Calculated properties

Crystal; System; Functional; Net spin moment of the cell [μB]; Largest spin moment on one atom [μB]
B3 BeS; point defect Ru(Be), 1 out of 27; GGA-PBEsol; 2; 0.971